- AbC AbC-stacked parallel MgCl$_2$-on-ZrS$_2$ heterobilayer, stacking sequence read from the bottom up, capital letters denote anions, lattice-matched by strain: HSE06-D3(BJ) on r2SCAN+rVV10 geometries (remark: not checked against measurements) electrostatic potential offset between vacuum plateaus (top minus bottom) 68.9 mV
- bilayer of GaSe-type GaInS2 (S-Ga-In-S from the bottom) on PtSe2 in AbC AccA stacking, stacking sequence read from the bottom up, capital letters denote anions, lattice-matched by strain: optB86b-vdW (remark: not checked against measurements) electrostatic potential offset between vacuum plateaus (top minus bottom) -227.1 mV, interlayer shear mode frequency in the rigid-layer approximation 16.2 1/cm, rigid-layer breathing mode frequency 25.6 1/cm
- ZrSSe (Se-Zr-S from the bottom) on HfSe$_2$ bilayer with the top layer displaced halfway from the AbC AcB toward the AbC BaC stacking, stacking sequence read from the bottom up, capital letters denote anions, lattice-matched by strain: rev-vdW-DF2 (remark: not checked against measurements) electrostatic potential offset between vacuum plateaus (top minus bottom) 6.2 mV
- a bilayer of PtSSe (Se-Pt-S from the bottom) on ZrS2 in AbC BaC stacking, sites lettered from the bottom, anions in capitals, strained to a common lattice: optB86b-vdW (remark: not checked against measurements) electrostatic potential offset between vacuum plateaus (top minus bottom) -778.0 mV, interlayer shear mode frequency in the rigid-layer approximation 12.8 1/cm, rigid-layer breathing mode frequency 31.4 1/cm
- antiparallel bilayer of GaSe-type AlS on PtS2 in AbC CbbC stacking, stacking sequence read from the bottom up, capital letters denote anions, lattice-matched by strain: HSE06-D3(BJ) on r2SCAN+rVV10 geometries (remark: not checked against measurements) electrostatic potential offset between vacuum plateaus (top minus bottom) 35.2 mV
- bilayer of GaSe-type GaInSe2 (Se-In-Ga-Se from the bottom) on SnSe2 in AbC CaaC stacking, stacking sequence read from the bottom up, capital letters denote anions, lattice-matched by strain: rev-vdW-DF2 (remark: not checked against measurements) electrostatic potential offset between vacuum plateaus (top minus bottom) 235.1 mV
- bilayer of boron phosphide on MoSSe (S-Mo-Se from the bottom) midway between AbA Bc and AbA Ca stacking, stacking sequence read from the bottom up, capital letters denote anions, lattice-matched by strain: optB86b-vdW (remark: not checked against measurements) electrostatic potential offset between vacuum plateaus (top minus bottom) 894.0 mV
- MgCl$_2$ on PtS$_2$ (antiparallel heterobilayer, AbC AcB stacking), stacking sequence read from the bottom up, capital letters denote anions, lattice-matched by strain: HSE06-D3(BJ) on r2SCAN+rVV10 geometries (remark: not checked against measurements) electrostatic potential offset between vacuum plateaus (top minus bottom) 143.8 mV
- bilayer of GaSe-type Ga2SSe (S-Ga-Ga-Se from the bottom) on PtSe2 in AbC BaaB stacking, stacking sequence read from the bottom up, capital letters denote anions, lattice-matched by strain: optB86b-vdW (remark: not checked against measurements) electrostatic potential offset between vacuum plateaus (top minus bottom) 309.8 mV, interlayer shear mode frequency in the rigid-layer approximation 15.5 1/cm, rigid-layer breathing mode frequency 26.0 1/cm
- an antiparallel bilayer of MgCl2 on PtSe2 midway between AbC AcB and AbC BaC stacking, sites lettered from the bottom, anions in capitals, strained to a common lattice: optB86b-vdW (remark: not checked against measurements) electrostatic potential offset between vacuum plateaus (top minus bottom) 172.5 mV
- a parallel bilayer of CdI2-type ZnBr2 on PtSe2 in AbC CaB stacking, sites lettered from the bottom, anions in capitals, strained to a common lattice: optB86b-vdW (remark: not checked against measurements) electrostatic potential offset between vacuum plateaus (top minus bottom) 107.9 mV
- antiparallel-oriented AlSe-on-HfSe$_2$ heterobilayer (GaSe-type AlSe), AbC-AccA, stacking sequence read from the bottom up, capital letters denote anions, lattice-matched by strain: HSE06-D3(BJ) on r2SCAN+rVV10 geometries (remark: not checked against measurements) electrostatic potential offset between vacuum plateaus (top minus bottom) 43.3 mV
- AbC AcB-stacked antiparallel bilayer CaI$_2$, stacking listed bottom to top, anions in uppercase: r2SCAN+rVV10 (remark: not checked against measurements) electrostatic potential offset between vacuum plateaus (top minus bottom) -8.6 mV, atom-averaged electrostatic potential of the upper layer minus that of the lower layer -9.5 mV, net number of electrons transferred per unit area from the lower layer to the upper layer 0.17 ×10¹² cm⁻²
- AbA–BcB stacking of bilayer WSSe with its S-W-Se sheets in S-to-S contact, P = 1 GPa along the layer normal, ABC notation starting at the bottom, uppercase for anion sites: optB86b-vdW (remark: not checked against measurements) electrostatic potential offset between vacuum plateaus (top minus bottom) -85.7 mV, interlayer shear mode frequency in the rigid-layer approximation 19.0 1/cm, rigid-layer breathing mode frequency 32.7 1/cm, VB1–VB2 splitting at K 92 meV, atom-averaged electrostatic potential of the upper layer minus that of the lower layer -84.7 mV
- a 4-layer stack of GaSe in AbbA BccB CbbC AccA stacking, sites lettered from the bottom, anions in capitals: HSE06-D3(BJ) on r2SCAN+rVV10 geometries (remark: not checked against measurements) electrostatic potential offset between vacuum plateaus (top minus bottom) 0.0 mV, 2D sheet polarization normal to the plane (positive toward the top) 0.000 pC/m
- bilayer of SnSSe (S-Sn-Se from the bottom) in AbC CaB stacking, stacking listed bottom to top, anions in uppercase: rev-vdW-DF2 (remark: not checked against measurements) electrostatic potential offset between vacuum plateaus (top minus bottom) 649.1 mV